Formula; Symmetry; Functional; Shear modulus of elasticity [GPa]; Elastic modulus (E) [GPa]
clinopyroxene CaMnGe2O6; -; r2SCAN+U+rVV10; 49; 128
MgCdZn2O4; I-42m; r2SCAN+rVV10; 33; 92
Y20Si11Bi; Amm2; r2SCAN meta-GGA; 55; 133
tetragonal Fe2WO6; #136; r2SCAN meta-GGA; 100; 258
tetragonal ScAgIn2; #123; r2SCAN meta-GGA; 38; 97
monoclinic Lu2Fe2Ge2C; #12; r2SCAN meta-GGA; 72; 178
MgPdAl6; P4/mmm; r2SCAN meta-GGA; 33; 86
rhombohedral Mg4VO5; #166; r2SCAN meta-GGA; 129; 310
orthorhombic Mg3Te2Se; #36; r2SCAN+rVV10; 14; 38
triclinic Cu2ZnSnSeS3; #1; r2SCAN meta-GGA; 31; 81
Tl2SbAsO6; R3; r2SCAN+rVV10; 29; 71
rhombohedral Mg3Rh2Cd3; #160; r2SCAN meta-GGA; 24; 66
ZnAs; Pbca; r2SCAN+D4; 45; 114
V15FeC8; Cm; r2SCAN meta-GGA; 113; 290
tetragonal GdRu4Sn4Sb2; #121; r2SCAN meta-GGA; 65; 167
Hg4In5Se; R-3m; r2SCAN+rVV10; 13; 35